Crystal & Space group & Case & Method & Remark & Result \\
\hline
strontium palladium fluoride SrPdF4 & I4/mcm, #140 & - & HSE06 & - & electronic permittivity 2.46; refractive index 1.57; birefringence 0.044; reflectance below the gap 0.049; electronic polarisability 7.08 Å³ per formula unit \\
mercury cadmium telluride HgCdTe2 & Pmn21, #31 & - & r2SCAN+rVV10 & - & non-polar reference's energy above the crystal 145 meV/atom \\
thallium fluoride TlF & Pbcm, #57 & hole-type charge carriers & r2SCAN with spin–orbit coupling & - & Seebeck coefficient at 900 K (doping 1e+18 per cm³) 868 μV/K; Seebeck coefficient at 900 K (doping 1e+19 per cm³) 669 μV/K; Seebeck coefficient at 900 K (doping 1e+20 per cm³) 471 μV/K; Seebeck coefficient at 900 K (doping 1e+21 per cm³) 273 μV/K \\
Ca2Mn2Si4O11(OH)4·2H2O & C2, #5 & - & r2SCAN+U and HSE06 & signs depend on the cell's orientation & piezoelectric strain coefficient (d14) 1.6 pC/N; piezoelectric strain coefficient (d16) 1.2 pC/N; piezoelectric strain coefficient (d21) -0.6 pC/N; piezoelectric strain coefficient (d22) 0.9 pC/N; piezoelectric strain coefficient (d23) 0.4 pC/N; piezoelectric strain coefficient (d25) 2.4 pC/N \\
Y(SeO3)F & P21/c, #14 & at 300 K & r²SCAN & - & frequency below which heat is carried (50%) 57 cm-1; frequency below which heat is carried (90%) 171 cm-1 \\
double perovskite NaCa2IO6 & - & hole-type charge carriers & HSE06 with spin–orbit coupling & The holes are so heavy that they may hop rather than move in bands, which the calculation assumes & highest power factor over relaxation time (300 K) 8.5 ×10¹⁰ W/(m K² s); highest power factor over relaxation time (600 K) 6.2 ×10¹⁰ W/(m K² s); highest power factor over relaxation time (900 K) 5.6 ×10¹⁰ W/(m K² s) \\
BaPd4B & Pnma & - & r²SCAN & - & plasma energy 2.8 eV; root mean square Fermi speed 0.48 ×10⁶ m/s; states of both spins at Fermi level 0.23 per eV per atom; electron phonon coupling lambda 0.18; transport electron phonon coupling 0.18; phonon energy below which half of the transport coupling lies 12 meV \\
bismuth aluminum ruthenium oxide BiAlRuO6 & P42nm, #102 & at 600 K & r²SCAN & - & cubic forces at classical thermal displacements percent of harmonic 18; four phonon percent of heat carrying phonons scattering 6; tunnelling percent of conductivity 9 \\
Tl2MnGeTe4 & I-42m, #121 & - & r2SCAN+rVV10 & - & mean phonon frequency 94 cm-1; Debye temperature of the mean phonon frequency 181 K; widest phonon gap 24 cm-1; zero point energy 17.6 meV/atom; isochoric specific heat at 298 K 0.186 J/(g K) \\
Sr2AlGeP & P21/m, #11 & at 300 K & r2SCAN+rVV10 & - & lattice thermal conductivity within one 100 nm grain (a) 1.2 W/(m K); lattice thermal conductivity within one 100 nm grain (b) 3.4 W/(m K); lattice thermal conductivity within one 100 nm grain (c) 1.1 W/(m K) \\
LaGa2Al2 intermetallic & I4/mmm, #139 & - & r²SCAN & - & resistivity rise at 300 K 0.36 % per K; resistivity at 77 K 3.4 μΩ cm; resistivity of 8nm wire along best of three axes at 300 K 28 μΩ cm; current weighted mean free path at 300 K 6.7 nm; Drude lifetime at 300 K 8.5 fs; electronic thermal conductivity by Wiedemann Franz at 300 K 35 W/(m K) \\
BiAlO3 & Pmc21 & - & r²SCAN & signs depend on the cell's orientation & piezoelectric stress coefficient (e15) 4.57 C/m²; piezoelectric stress coefficient (e24) 2.03 C/m²; piezoelectric stress coefficient (e31) 0.95 C/m²; piezoelectric stress coefficient (e32) 1.52 C/m²; piezoelectric stress coefficient (e33) 2.59 C/m² \\